Calculated properties

Within DFT-HSE06, the (100) surface plane of BaPt2GeBi [P21/m, monoclinic] (14.3 Å film) is found to have a WF of 3.59 eV.
Within DFT (LDA), the (110) surface plane of MgSc3Fe2 [P4/mmm, tetragonal] (11.0 Å film) is found to have a WF of 2.92 eV.
The (001) surface plane of TiGe [Cmcm, orthorhombic] (12.8 Å film) was studied in GAM, where its WF equals 3.73 eV.
Within DFT-HSE06, the (10-10) surface plane of RuRh2Ga3 [P-3m1, trigonal] (7.3 Å film) is found to have a WF of 4.43 eV.
Within r2SCAN+SOC, the (10-10) surface plane of MgLaPd [P-62m, hexagonal] (13.2 Å film) is found to have a WF of 2.70 eV.
Within DFT-r2SCAN, a slab model of the (100) surface of Sc2Se (about 7 Å thick) is found to have a WF of 3.49 eV.
Within HSE12, the (0001) surface plane of NbNi3 [R-3m, rhombohedral] (6.4 Å film) is found to have a WF of 4.90 eV.
Within DFT (LDA), the (001) surface plane of HfCrP [Pnma, orthorhombic] (14.9 Å film) is found to have a WF of 4.16 eV.
The (11-20) surface plane of LaYCu2Si2 [P-3m1, trigonal] (4.1 Å film) was studied in AM05 (remark: doubtful: the cells may differ in a second way, such as a distortion that only some of them made, so their differences needn't come from the stated change), where its WF equals 2.54 eV.
Within MVS, the (110) surface plane of Ti3Te4 [C2/m, monoclinic] (3.6 Å film) is found to have a WF of 4.29 eV.
A slab model of the (100) surface of BaRuZnP (about 8 Å thick (on the ordered crystal's own axes), with Os for the outermost Ru) was studied in TASK, where its WF equals 2.26 eV.
The (001) surface plane of La4Y4Sc [I4/mmm, tetragonal] (10.1 Å film) was studied in DFT-PBEsol, where its WF equals 2.87 eV.
Within DFT-r2SCAN, the (101) surface of Mg2Pd3Zn [P4/mmm] (11.4 Å film) is found to have a WF of 3.74 eV.
Within DFT (LDA), the (10-11) surface plane of Co3Ni2 [R-3m, rhombohedral] (8.5 Å film) is found to have a WF of 4.71 eV.
Within DFT (LDA), a slab model of the (10-10) surface of Zr6CO2 (about 15 Å thick (on the ordered crystal's own axes)) is found to have a WF of 3.34 eV.
The (001) surface plane of Ti3Zn2O [P4132, cubic] (8.4 Å film) was studied in HISS, where its WF equals 3.73 eV.
The (110) surface plane of RhPtCu4 [P4/mmm, tetragonal] (5.7 Å film) was studied in DFT-r2SCAN, where its WF equals 5.00 eV.
The (110) surface plane of TaNbCrRu [P4mm, tetragonal] (10.9 Å film) was studied in MS-PBEl (remark: doubtful: the cells may be in different spin or electronic states, so their differences needn't come from the stated change), where its WF equals 4.46 eV.
Within HISS, the (101) surface plane of Ag7Cu3 [P4/mmm, tetragonal] (8.5 Å film) (remark: doubtful) is found to have a WF of 4.11 eV.
Within DFT-HSE06, the (11-20) surface of CoCu2Al [R3m] (3.9 Å film) is found to have a WF of 4.42 eV.
Within SG4, the (101) surface plane of Zr4IrPt [P4/mcc, tetragonal] (4.2 Å film) is found to have a WF of 3.45 eV.
The (001) surface plane of VW5Mo6 [Immm, orthorhombic] (19.9 Å film) was studied in DFT-PBEsol, where its WF equals 4.74 eV.
Within r2SCAN+rVV10, the (10-10) surface plane of LaScNi2Ga2 [P-3m1, trigonal] (3.7 Å film) is found to have a WF of 4.43 eV.
Within DFT-r2SCAN, the (001) surface plane of Zr2TiN2 [C2/m, monoclinic] (11.3 Å film) is found to have a WF of 3.07 eV.